compound  space group  theory  result  experiment
SrPt4Ag  F-43m  HSE06  formation energy -0.55 eV/atom  -
rhombohedral Bi2Te3  -  rev-vdW-DF2  computed band gap 0.30 eV  band gap = 0.14 eV (300 K, optical absorption)